Computed values

MgTe2O5 in Pbcn, orthorhombic was studied in PBE0, where its formation energy equals -1.5 eV per atom.